Within PET-OMAD-S (machine-learned potential), HgO (R3m) (remark: without LO-TO splitting) is found to have a highest Γ-point phonon frequency of 289 cm^-1.

Within PBEsol, Pd4Si (Cmmm) is found to have an atomic volume of 14.9 Å³ per atom.

Within r²SCAN, Mg3MoP4 (Pmn21) (+0.5% uniaxial strain along [100]) is found to have an atomic volume of 23.7 Å³ per atom.

PbAgO2 (P4/mmm) was studied in r²SCAN, where its E_f equals -0.60 eV/atom.

CdGa4P4Se (R3m) was studied in PBEsol, where its effective mass of electrons equals 0.10 m_0.

Within LDA, NbTi (Cmmm) is found to have an atomic volume of 16.4 Å³ per atom.

Within WC, CaLi2In (Fm-3m) (on the lattice of CaAu2In) is found to have an electronic DOS in a window of about ±0.2 eV centered on the Fermi energy of 0.662 states/eV per atom and a mean Fermi velocity ⟨vF⟩ of 3.983 10⁵ m/s.

Within PBEsol, CuYGeS4 (I-4) (remark: doubtful) is found to have an ε(0) of 20.1.